Calculated properties

When L10 PdMn ([100], [001] shear strain component = +3%) is calculated with DFT (PBE), the mean nearest-neighbour distance is 2.691 Å, the min. Mn–1NN distance is 2.691 Å and the first-shell Mn bond distance (max.) is 2.848 Å. We ran rigid-ion Morse (force field) on ilmenite-type SnZnO₃ (#148) (+2% equibiaxial strain in (0001)) and found that its average volume per atom is 11.5 Å^3/atom. When ordered YSc₂.₅Ga₀.₅N₄ (#21) is calculated with PET-OMat-S (machine-learned potential) (remark: without LO-TO splitting), the highest optical phonon frequency at Γ is 670 cm⁻¹. When rocksalt SnSb (#225) is calculated with PET-OMat-S (machine-learned potential) (remark: without LO-TO splitting), the highest optical phonon frequency at Γ is 70 cm⁻¹. When ordered W₀.₂₅Mo₀.₇₅S₀.₇₅Te₁.₂₅ (#6) is calculated with vdW-DF, the calculated bandgap is 0.55 eV. When perovskite ZnGeO₃ (#62) is calculated with HSE06@PBE, the calculated direct band gap is 3.842 eV. We ran GFN1-xTB (tight binding) on Si₅C₃Ge₂ (#8) (uniaxially strained by +2.4% along [001]) (remark: doubtful: this method may have relaxed the cell to another structure than the given one) and found that its average volume per atom is 15.5 Å^3/atom. We ran DFT (PBE) on ordered YSc₀.₅In₀.₅N₂ (#119) and found that its lattice parameter a is 4.792 Å, its unit-cell parameter c is 9.473 Å, its ρ is 6.010 g cm⁻³ and its mean nearest-neighbour distance is 2.333 Å. When WVC2 (P3m1) is calculated with PET-OMat-S (machine-learned potential), the K0 is 216 GPa. We ran DFT (PBE) on ordered Cd₀.₄Zn₀.₆O (#71) (at 4 GPa) and found that its lattice parameter a is 3.097 Å, its unit-cell parameter b is 4.191 Å, its unit-cell parameter c is 18.14 Å, its ρ is 7.066 g cm⁻³, its mean nearest-neighbour distance is 2.069 Å and its average distance from the Cd site to its 8 nearest neighbors is 2.539 Å. When Ti₃NbO₈ (#12) is calculated with DFT (PBEsol), the average volume per atom is 10.7 Å^3/atom. When ordered Sn₀.₇₅Ge₀.₂₅O₂ (#65) (uniaxially strained by -3% along [001]) is calculated with WC, the reciprocal of the direction-averaged inverse hole effective mass is 1.527 m_0. When LiSbS₂ (#123) is calculated with DFT (PBEsol), the formation enthalpy is -0.68 eV per atom. We ran rigid-ion Morse (force field) on TiMg₂GeO₆ (#146) and found that its Voigt–Reuss–Hill shear modulus is 84.63 GPa, its Hill Young's modulus EH is 218.7 GPa, its second-order elastic constant C11 is 349.7 GPa, its second-order elastic constant C12 is 136.4 GPa, its second-order elastic constant C13 is 85.57 GPa and its second-order elastic constant C33 is 284.2 GPa. We ran SevenNet-0 (machine-learned potential) on Cr₂FeS₄ (#227) (uniaxially strained by +1.2% along [110]) and found that its strain energy is 0.382 meV/atom and its stress along the uniaxial loading direction (positive for tension) is 0.587 GPa. When rubidium-intercalated graphite (RbC₈) is calculated with DFT (r2SCAN), the average volume per atom is 13.3 Å^3/atom.